Formula, Symmetry, Method, Remark, ΔH_f [eV per atom]
lanthanum scandium oxide, No. 156, LDA, doubtful: it includes the strain energy of another functional's geometry, -3.69
GeBiSbTe4, R3m, TPSS, doubtful: it includes the strain energy of another functional's geometry, -0.01
TiNbSi4, No. 38, PET-OMat-S (machine-learned potential), -, -0.50
V3TaNb2C6, No. 174, PBEsol, -, 0.00